First-principles data

When a (20-1) slab of Er3CuGe3 (space group C2/m) is calculated with DFT (r2SCAN), the surface energy is 1.01 J/m2.